Relaxed structures from a DFT study of the gas-phase ligand exchange TaH3Cp2 + AlCl3 → TaH3CpCl + AlCpCl2

They can include metastable forms and fragments. Learned potentials proposed many of the starting structures.

A free molecule (5 C, 1 Cl, 8 H and 1 Ta atoms, singlet), relaxed in ωB97X-D3(BJ):
15
pbc="F F F"
Ta -0.529 1.006 0.359
C -0.467 -1.262 -0.465
H -1.371 -1.824 -0.682
C 0.247 -0.441 -1.382
H -0.016 -0.268 -2.423
C 1.366 0.107 -0.699
H 2.094 0.804 -1.117
C 1.348 -0.379 0.637
H 2.059 -0.119 1.423
C 0.217 -1.228 0.782
H -0.072 -1.762 1.684
Cl -0.096 3.13 1.137
H -1.337 0.374 1.777
H -2.15 0.423 0.123
H -1.293 1.439 -1.155

The reactants' complex (1 Al, 10 C, 3 Cl, 13 H and 1 Ta atoms, singlet), relaxed in ωB97X-D3(BJ):
28
pbc="F F F"
Ta -0.072 0.273 -0.397
C -0.587 2.289 0.753
H 0.067 3.156 0.682
C -1.698 1.994 -0.091
H -2.056 2.606 -0.916
C -2.268 0.773 0.357
H -3.135 0.279 -0.08
C -1.535 0.329 1.498
H -1.716 -0.574 2.08
C -0.518 1.274 1.752
H 0.195 1.244 2.574
C -0.361 -2.105 -0.382
H -0.722 -2.607 0.514
C 0.995 -1.871 -0.697
H 1.854 -2.185 -0.108
C 1.053 -1.156 -1.929
H 1.962 -0.831 -2.432
C -0.281 -1 -2.406
H -0.575 -0.548 -3.35
C -1.154 -1.566 -1.439
H -2.24 -1.607 -1.509
H 1.112 1.376 -1.092
H 1.552 0.437 0.392
H -0.403 1.207 -1.806
Al 2.396 -0.17 1.698
Cl 1.223 -1.575 2.787
Cl 2.828 1.593 2.788
Cl 4.085 -1.032 0.758

An intermediate (1 Al, 10 C, 3 Cl, 13 H and 1 Ta atoms, singlet), relaxed in ωB97X-D3(BJ):
28
pbc="F F F"
Ta 0.219 -0.045 -0.867
C -1.231 1.768 -0.194
H -1.263 2.214 -1.191
C -1.965 0.614 0.244
H -2.596 -0.014 -0.39
C -1.897 0.565 1.652
H -2.337 -0.206 2.286
C -1.144 1.673 2.107
H -0.955 1.948 3.148
C -0.727 2.411 0.966
H -0.173 3.349 0.974
C 1.154 -1.682 -2.328
H 1.588 -1.411 -3.288
C -0.211 -2.022 -2.09
H -0.997 -2.078 -2.839
C -0.345 -2.315 -0.704
H -1.269 -2.584 -0.191
C 0.934 -2.182 -0.091
H 1.16 -2.31 0.968
C 1.853 -1.8 -1.096
H 2.906 -1.579 -0.937
H 0.798 0.788 -2.303
H 0.29 -0.038 0.936
H -0.985 0.171 -2.118
Al 1.188 1.121 1.765
Cl 1.76 -0.471 3.077
Cl 2.328 1.211 -0.199
Cl 1.915 2.902 2.699
